Simulation summary

formula, space group, theory, result
Zr2Al, Cmcm, DFT-r2SCAN, unscreened free-carrier plasma energy ħω_p 3.40 eV; minimum Drude plasma frequency over polarization directions 2.79 eV; lowest plasmon excitation energy 15.91 eV; −Re(ε)/Im(ε) at a wavelength of 633 nm 0.05; solar-weighted absorptance of an optically thick sample 40 %; VLT (10 nm film) 20 %
SrNi5As3, Cmcm, DFT-r2SCAN, unscreened free-carrier plasma energy ħω_p 2.59 eV; minimum Drude plasma frequency over polarization directions 2.15 eV; lowest plasmon excitation energy 17.15 eV; −Re(ε)/Im(ε) at a wavelength of 633 nm 0.31; solar-weighted absorptance of an optically thick sample 43 %; VLT (10 nm film) 33 %
Sc2TaC3, C2/m, DFT-r2SCAN, unscreened free-carrier plasma energy ħω_p 4.79 eV; minimum Drude plasma frequency over polarization directions 4.54 eV; lowest plasmon excitation energy 21.00 eV; −Re(ε)/Im(ε) at a wavelength of 633 nm 0.12; solar-weighted absorptance of an optically thick sample 44 %; VLT (10 nm film) 39 %
HfCo4Ag, F-43m, DFT-r2SCAN, unscreened free-carrier plasma energy ħω_p 4.06 eV; lowest plasmon excitation energy 8.90 eV; −Re(ε)/Im(ε) at a wavelength of 633 nm 0.36; solar-weighted absorptance of an optically thick sample 37 %; VLT (10 nm film) 25 %; mean imaginary part of the interband dielectric function from 800 to 2500 nm 52
Sc3Sn7, Cmmm, DFT-r2SCAN, unscreened free-carrier plasma energy ħω_p 3.98 eV; minimum Drude plasma frequency over polarization directions 2.86 eV; lowest plasmon excitation energy 14.23 eV; −Re(ε)/Im(ε) at a wavelength of 633 nm 0.34; solar-weighted absorptance of an optically thick sample 31 %; VLT (10 nm film) 15 %
Ti2Co2PdAl5, P4/mbm, DFT-r2SCAN, unscreened free-carrier plasma energy ħω_p 3.05 eV; minimum Drude plasma frequency over polarization directions 2.98 eV; lowest plasmon excitation energy 17.06 eV; −Re(ε)/Im(ε) at a wavelength of 633 nm 0.11; solar-weighted absorptance of an optically thick sample 42 %; VLT (10 nm film) 25 %
Pd3Se, Cmcm, DFT-r2SCAN, unscreened free-carrier plasma energy ħω_p 2.89 eV; minimum Drude plasma frequency over polarization directions 2.33 eV; lowest plasmon excitation energy 17.48 eV; −Re(ε)/Im(ε) at a wavelength of 633 nm 0.34; solar-weighted absorptance of an optically thick sample 44 %; VLT (10 nm film) 37 %
NiSn2, P-1, DFT-r2SCAN, unscreened free-carrier plasma energy ħω_p 5.60 eV; minimum Drude plasma frequency over polarization directions 4.72 eV; lowest plasmon excitation energy 14.15 eV; −Re(ε)/Im(ε) at a wavelength of 633 nm 0.47; solar-weighted absorptance of an optically thick sample 33 %; VLT (10 nm film) 21 %
La3NiIn, C2/m, DFT-r2SCAN, unscreened free-carrier plasma energy ħω_p 2.24 eV; minimum Drude plasma frequency over polarization directions 2.10 eV; lowest plasmon excitation energy 11.24 eV; −Re(ε)/Im(ε) at a wavelength of 633 nm 0.15; solar-weighted absorptance of an optically thick sample 40 %; VLT (10 nm film) 23 %
Zr2SiAsS2, P-4m2, DFT-r2SCAN, unscreened free-carrier plasma energy ħω_p 4.15 eV; minimum Drude plasma frequency over polarization directions 1.26 eV; lowest plasmon excitation energy 19.64 eV; solar-weighted absorptance of an optically thick sample 52 %; VLT (10 nm film) 31 %; hyperbolic window width 0.49 eV
Mg3Rh4As, I4/mmm, DFT-r2SCAN, unscreened free-carrier plasma energy ħω_p 4.17 eV; minimum Drude plasma frequency over polarization directions 3.92 eV; lowest plasmon excitation energy 18.35 eV; solar-weighted absorptance of an optically thick sample 44 %; VLT (10 nm film) 22 %; hyperbolic window width 0.00 eV
YAuAl3, Pnma, DFT-r2SCAN, unscreened free-carrier plasma energy ħω_p 3.39 eV; minimum Drude plasma frequency over polarization directions 2.52 eV; lowest plasmon excitation energy 14.70 eV; solar-weighted absorptance of an optically thick sample 41 %; VLT (10 nm film) 16 %; hyperbolic window width 0.00 eV
MgZr2Se4, P2/m, DFT-r2SCAN, unscreened free-carrier plasma energy ħω_p 3.33 eV; minimum Drude plasma frequency over polarization directions 1.22 eV; lowest plasmon excitation energy 1.61 eV; optical transparency window width ΔE above the plasmon 0.00 eV; solar-weighted absorptance of an optically thick sample 62 %; VLT (10 nm film) 53 %
ScMgPt2, Fm-3m, DFT-r2SCAN, unscreened free-carrier plasma energy ħω_p 7.56 eV; lowest plasmon excitation energy 11.65 eV; −Re(ε)/Im(ε) at a wavelength of 633 nm 2.3; solar-weighted absorptance of an optically thick sample 25 %; VLT (10 nm film) 56 %; mean imaginary part of the interband dielectric function from 800 to 2500 nm 16
Bi3Sb2Te2, C2/m, r2SCAN+rVV10, unscreened free-carrier plasma energy ħω_p 2.83 eV; minimum Drude plasma frequency over polarization directions 1.73 eV; lowest plasmon excitation energy 16.04 eV; solar-weighted absorptance of an optically thick sample 44 %; VLT (10 nm film) 14 %; hyperbolic window width 0.01 eV
La2NiPtN, P4/mmm, DFT-r2SCAN, unscreened free-carrier plasma energy ħω_p 4.24 eV; minimum Drude plasma frequency over polarization directions 3.99 eV; lowest plasmon excitation energy 7.87 eV; solar-weighted absorptance of an optically thick sample 49 %; VLT (10 nm film) 32 %; hyperbolic window width 0.00 eV
Ca2NiCoO6, I4/m, r2SCAN+U, unscreened free-carrier plasma energy ħω_p 2.49 eV; minimum Drude plasma frequency over polarization directions 1.75 eV; lowest plasmon excitation energy 3.74 eV; optical transparency window width ΔE above the plasmon 0.00 eV; solar-weighted absorptance of an optically thick sample 54 %; VLT (10 nm film) 37 %
HfPtIn, P-62c, DFT-r2SCAN, unscreened free-carrier plasma energy ħω_p 1.56 eV; minimum Drude plasma frequency over polarization directions 0.95 eV; lowest plasmon excitation energy 13.60 eV; solar-weighted absorptance of an optically thick sample 47 %; VLT (10 nm film) 17 %; hyperbolic window width 0.00 eV
Ca2LaPd4Ga2, C2/m, DFT-r2SCAN, unscreened free-carrier plasma energy ħω_p 3.98 eV; minimum Drude plasma frequency over polarization directions 2.91 eV; lowest plasmon excitation energy 11.26 eV; −Re(ε)/Im(ε) at a wavelength of 633 nm 0.67; solar-weighted absorptance of an optically thick sample 38 %; VLT (10 nm film) 43 %
Mg2WPt9, P4/mmm, DFT-r2SCAN, unscreened free-carrier plasma energy ħω_p 3.40 eV; minimum Drude plasma frequency over polarization directions 2.42 eV; −Re(ε)/Im(ε) at a wavelength of 633 nm 0.16; solar-weighted absorptance of an optically thick sample 36 %; VLT (10 nm film) 13 %; hyperbolic window width 0.00 eV
Sr2Ir, Fm-3m, DFT-r2SCAN, unscreened free-carrier plasma energy ħω_p 3.36 eV; lowest plasmon excitation energy 0.82 eV; onset of interband transitions 1.05 eV; optical transparency window width ΔE above the plasmon 0.24 eV; −Re(ε)/Im(ε) at a wavelength of 633 nm 0.28; solar-weighted absorptance of an optically thick sample 55 %
Zr2Pd3Au4, C2/m, DFT-r2SCAN, unscreened free-carrier plasma energy ħω_p 3.35 eV; minimum Drude plasma frequency over polarization directions 3.07 eV; lowest plasmon excitation energy 11.37 eV; solar-weighted absorptance of an optically thick sample 47 %; VLT (10 nm film) 22 %; hyperbolic window width 0.00 eV
Mg2Pd5Zn5, C2/m, DFT-r2SCAN, unscreened free-carrier plasma energy ħω_p 5.98 eV; minimum Drude plasma frequency over polarization directions 5.10 eV; −Re(ε)/Im(ε) at a wavelength of 633 nm 1.3; solar-weighted absorptance of an optically thick sample 28 %; VLT (10 nm film) 41 %; hyperbolic window width 0.00 eV
YbNiSn, Pnma, DFT-r2SCAN, unscreened free-carrier plasma energy ħω_p 2.93 eV; minimum Drude plasma frequency over polarization directions 2.39 eV; lowest plasmon excitation energy 13.73 eV; −Re(ε)/Im(ε) at a wavelength of 633 nm 0.11; solar-weighted absorptance of an optically thick sample 44 %; VLT (10 nm film) 33 %
Hf4AuAlC2, P-6m2, DFT-r2SCAN, unscreened free-carrier plasma energy ħω_p 4.13 eV; minimum Drude plasma frequency over polarization directions 2.53 eV; lowest plasmon excitation energy 16.54 eV; solar-weighted absorptance of an optically thick sample 47 %; VLT (10 nm film) 34 %; hyperbolic window width 0.00 eV
Ni2CuIn, I4/mmm, DFT-r2SCAN, unscreened free-carrier plasma energy ħω_p 6.06 eV; minimum Drude plasma frequency over polarization directions 5.18 eV; lowest plasmon excitation energy 12.76 eV; −Re(ε)/Im(ε) at a wavelength of 633 nm 0.43; solar-weighted absorptance of an optically thick sample 38 %; VLT (10 nm film) 34 %
CaSnSe2F, P4/nmm, r2SCAN+rVV10, unscreened free-carrier plasma energy ħω_p 4.15 eV; minimum Drude plasma frequency over polarization directions 0.13 eV; lowest plasmon excitation energy 3.55 eV; onset of interband transitions 1.43 eV; optical transparency window width ΔE above the plasmon 0.00 eV; solar-weighted absorptance of an optically thick sample 60 %
PrPt5, P6/mmm, DFT-r2SCAN, unscreened free-carrier plasma energy ħω_p 5.20 eV; minimum Drude plasma frequency over polarization directions 4.57 eV; lowest plasmon excitation energy 9.50 eV; −Re(ε)/Im(ε) at a wavelength of 633 nm 0.30; solar-weighted absorptance of an optically thick sample 34 %; VLT (10 nm film) 19 %
ZnSn2Bi, R3m, r2SCAN+rVV10, unscreened free-carrier plasma energy ħω_p 6.83 eV; minimum Drude plasma frequency over polarization directions 5.98 eV; lowest plasmon excitation energy 13.20 eV; −Re(ε)/Im(ε) at a wavelength of 633 nm 1.2; solar-weighted absorptance of an optically thick sample 21 %; VLT (10 nm film) 19 %
Sc2PtAuGa4, Amm2, DFT-r2SCAN, unscreened free-carrier plasma energy ħω_p 3.59 eV; minimum Drude plasma frequency over polarization directions 2.56 eV; lowest plasmon excitation energy 14.48 eV; solar-weighted absorptance of an optically thick sample 44 %; VLT (10 nm film) 20 %; hyperbolic window width 0.00 eV
Y2NiGa3, P3m1, DFT-r2SCAN, unscreened free-carrier plasma energy ħω_p 3.03 eV; minimum Drude plasma frequency over polarization directions 2.72 eV; lowest plasmon excitation energy 13.90 eV; solar-weighted absorptance of an optically thick sample 44 %; VLT (10 nm film) 23 %; hyperbolic window width 0.00 eV
Co2NiZnN, P4/mmm, DFT-r2SCAN, unscreened free-carrier plasma energy ħω_p 2.99 eV; minimum Drude plasma frequency over polarization directions 2.93 eV; lowest plasmon excitation energy 13.89 eV; solar-weighted absorptance of an optically thick sample 52 %; VLT (10 nm film) 31 %; hyperbolic window width 0.00 eV